Computed values

the magnesium manganese antimonide MgMnSb (space group Pnma, no. 62) was studied in r2SCAN meta-GGA, where its plasma frequency equals 2.15 eV, its rms Fermi velocity equals 2.76 ×10⁵ m/s, its resistivity times mean free path equals 35.6 ×10⁻¹⁶ Ω m², its lowest plasma frequency equals 1.45 eV, its highest plasma frequency equals 2.76 eV and its resistivity times mean free path along best axis equals 25.3 ×10⁻¹⁶ Ω m².
Within r2SCAN meta-GGA, BaIrAl6 intermetallic (space group P4/mmm, no. 123) is found to have a plasma frequency of 4.74 eV, a rms Fermi velocity of 6.98 ×10⁵ m/s, a resistivity times mean free path of 16.0 ×10⁻¹⁶ Ω m², a lowest plasma frequency of 3.30 eV, a highest plasma frequency of 5.31 eV and a resistivity times mean free path along best axis of 12.9 ×10⁻¹⁶ Ω m².
Within r2SCAN meta-GGA, BaCu3Ga intermetallic (space group Imma, no. 74) is found to have a plasma frequency of 3.35 eV, a rms Fermi velocity of 4.74 ×10⁵ m/s, a resistivity times mean free path of 21.8 ×10⁻¹⁶ Ω m², a lowest plasma frequency of 3.09 eV, a highest plasma frequency of 3.53 eV and a resistivity times mean free path along best axis of 19.5 ×10⁻¹⁶ Ω m².
Within r2SCAN meta-GGA, Ca2FeIr3Ga4 intermetallic (space group P-4m2, no. 115) is found to have a plasma frequency of 3.75 eV, a rms Fermi velocity of 4.97 ×10⁵ m/s, a resistivity times mean free path of 18.6 ×10⁻¹⁶ Ω m², a lowest plasma frequency of 2.92 eV, a highest plasma frequency of 4.10 eV and a resistivity times mean free path along best axis of 15.5 ×10⁻¹⁶ Ω m².
AgBiGeTe3 (space group Imm2, no. 44) was studied in r2SCAN+rVV10, where its plasma frequency equals 0.75 eV, its rms Fermi velocity equals 4.42 ×10⁵ m/s, its resistivity times mean free path equals 438 ×10⁻¹⁶ Ω m², its lowest plasma frequency equals 0.36 eV, its highest plasma frequency equals 1.16 eV and its resistivity times mean free path along best axis equals 202 ×10⁻¹⁶ Ω m².
Within r2SCAN meta-GGA, Y2Pd2Cu intermetallic (space group Immm, no. 71) is found to have a plasma frequency of 3.54 eV, a rms Fermi velocity of 4.47 ×10⁵ m/s, a resistivity times mean free path of 19.2 ×10⁻¹⁶ Ω m², a lowest plasma frequency of 2.78 eV, a highest plasma frequency of 4.59 eV and a resistivity times mean free path along best axis of 13.0 ×10⁻¹⁶ Ω m².
Within r2SCAN meta-GGA, the calcium thorium boride CaThB8 (space group Cmmm, no. 65) is found to have a plasma frequency of 3.37 eV, a rms Fermi velocity of 5.34 ×10⁵ m/s, a resistivity times mean free path of 24.6 ×10⁻¹⁶ Ω m², a lowest plasma frequency of 2.78 eV, a highest plasma frequency of 4.30 eV and a resistivity times mean free path along best axis of 15.7 ×10⁻¹⁶ Ω m².
P2Se6Ta (space group R3, no. 146) was studied in r2SCAN+rVV10, where its plasma frequency equals 1.44 eV, its rms Fermi velocity equals 2.33 ×10⁵ m/s, its resistivity times mean free path equals 57.4 ×10⁻¹⁶ Ω m², its lowest plasma frequency equals 0.36 eV, its highest plasma frequency equals 1.74 eV and its resistivity times mean free path along best axis equals 39.3 ×10⁻¹⁶ Ω m².